{"compound": "monoclinic SbB3O6", "space_group": "C2, no. 5", "method": "a search for hops corrected in HSE06 (with a learned potential, which alone relaxed some or all structures)", "HSE06-calculated migration energy Em of Cu_i along the easiest route [eV]": 0.284}
{"compound": "tetragonal neodymium rhodium phosphide (NdRh2P2)", "space_group": "P4/nmm, no. 129", "system": "(100) surface plane", "method": "r2SCAN", "work function φ [eV]": 4.01}
{"compound": "tetragonal Th4SiS3", "space_group": "I4/mmm, no. 139", "method": "r2SCAN+rVV10", "formation enthalpy [eV atom⁻¹]": -1.77}
{"compound": "orthorhombic lanthanum titanium oxide (La2Ti3O9)", "space_group": "Pmmm, no. 47", "system": "(310) surface plane", "method": "r2SCAN", "surface energy [J m⁻²]": 1.19}
{"compound": "cubic rubidium aluminum oxide (RbAlO2)", "space_group": "Fd-3m, no. 227", "method": "r2SCAN", "crystallographic density Dx [g/cm3]": 3.71, "decomposition energy (negative if stable) [meV/atom]": 22, "cohesive energy Ec [eV atom⁻¹]": 5.27}
{"compound": "triclinic Bi4RhGe5O18", "space_group": "P1, no. 1", "method": "HSE06", "computed direct band gap [eV]": 2.44}
{"compound": "hexagonal barium gold arsenide (BaAuAs)", "space_group": "P6_3/mmc, no. 194", "system": "(11-23) surface plane", "method": "r2SCAN", "surface energy [J m⁻²]": 0.67}
{"compound": "cubic manganese cobalt silicide (Mn3CoSi)", "space_group": "P2_13, no. 198", "system": "(221) surface plane", "method": "RPBE", "hydrogen adsorption energy calculated with the RPBE functional [eV]": -0.65, "nitrogen adsorption energy calculated with the RPBE functional [eV]": -1.72, "difference in energy of adsorption (H minus N) at the GGA-RPBE level [eV]": 1.078}
{"compound": "orthorhombic SrPtZn intermetallic", "space_group": "Cmcm, no. 63", "system": "(001) surface plane", "method": "r2SCAN", "work function φ [eV]": 3.08}
{"compound": "tetragonal Mg7NbBe8Si16P32", "space_group": "I-4, no. 82", "method": "r2SCAN", "mean atomic volume [Å³ per atom]": 18.8}
{"compound": "Sc6GaSi2", "space_group": "Immm", "method": "r2SCAN", "remark": "the magnetic order is undecided", "net spin moment [μ_B/atom]": 0.00}
{"compound": "Li2ZnBr4", "space_group": "Pnma", "method": "r2SCAN+rVV10", "crystallographic density Dx [g/cm3]": 3.95, "decomposition energy (negative if stable) [meV/atom]": -1, "cohesive energy Ec [eV atom⁻¹]": 2.98}
{"compound": "monoclinic Cs3BAs2", "space_group": "C2/c, no. 15", "method": "r2SCAN", "bulk modulus [GPa]": 15}
{"compound": "Sc5Rh2", "space_group": "C2/c", "method": "r2SCAN", "net spin moment [μ_B/atom]": 0.00}
{"compound": "wurtzite-derived orthorhombic ZnSnN2", "space_group": "Pna2_1, no. 33", "method": "an optimally tuned hybrid (PBE-based)", "short-range HFX fraction αSR (tuned) [%]": 19.3, "Wannier spread Ω of the orbital used for tuning [Å²]": 1.57}
{"compound": "trigonal niobium iridium telluride (Nb2IrTe6)", "space_group": "P-31m, no. 162", "method": "r2SCAN+rVV10", "largest local moment [Bohr magnetons]": 0.59, "Js [T]": 0.06, "absolute spin polarisation at the Fermi level [%]": 57, "energy by which FM order is favored over the best competing order [meV per magnetic atom]": 6}